Simulation summary

| crystal | space group | case | theory | remark | result | experimental value |
|---|---|---|---|---|---|---|
| L21 Co₂MnGa(110) slab | - | d_slab = 4.0 Å | DFT-PBE | - | N(E) within ~0.2 eV of E_F 1.277 states/eV per atom; spin polarization P close to the Fermi level -57.85 %; largest on-site spin moment 3.506 μB | - |
| BiSbTe3 | - | Se substituting for Te (next to 2 Bi and 1 Sb) in a sheet, 1 in 12 | SCAN | doubtful | valence band maximum below the vacuum level 5.46 eV | - |
| InAl₃C₃ | No. 187 | Sn_In, 1 in every 4 substituted | DFT-PBE | - | N(E) within ~0.4 eV of E_F 0.268 states/eV per atom | - |
| HfTe₂ (hafnium ditelluride) | No. 164 | - | PBE+D3(BJ) | - | N(E) within ~0.2 eV of E_F 0.301 states/eV per atom; average band velocity magnitude at E_F 5.115 10⁵ m/s | - |
| Ge₂Si | No. 31 | Sn_Ge (next to 3 Ge and 1 Si), 1 in every 16 substituted | DFT-PBEsol | doubtful: it includes the strain energy of another functional's geometry | substitutional energy 0.35 eV | - |
| MgZn2O3 | P3m1 | (11-20) surface, 8.0 Å film | DFT (LDA) | - | valence band maximum below the vacuum level 5.90 eV | - |
| Co (cobalt) | No. 225 | (111) face, d_slab = 6.1 Å | DFT-PBEsol | - | electron work function 5.08 eV | Co (fcc, Fm-3m): work function = 5 eV |
| Ge₃Si₇ | No. 8 | Fᵢ⁰, calculated in a cell of 30 atoms | DFT-PBE | doubtful | net μ_spin per cell 0.499 μB; largest on-site spin moment 0.072 μB | - |
| AgBiS₂ (silver bismuth sulfide) | No. 166 | - | PBE+D3(BJ) | - | theoretical minimum vertical band gap 1.188 eV | - |
| Al₂NP(112̄0) slab | No. 160 | d_slab = 8.6 Å | DFT-PBEsol | - | surface energy γ 0.54 J m-2 | - |
| MgZnAsCl | No. 156 | - | PBE+D3(BJ) | without LO-TO splitting | highest Γ-point phonon frequency 306 1/cm | - |
| InN | F-43m | (110) surface, 8.9 Å film | DFT-PBE | - | valence band maximum below the vacuum level 5.19 eV | - |